## UMn4P2 (P42/mnm)
r²SCAN+rVV10 results
cell volume per atom: 14.8 Å³ per atom

## LaZnGe (P6$_3$/mmc)
r2SCAN meta-GGA results
cell volume per atom: 23.1 Å³ per atom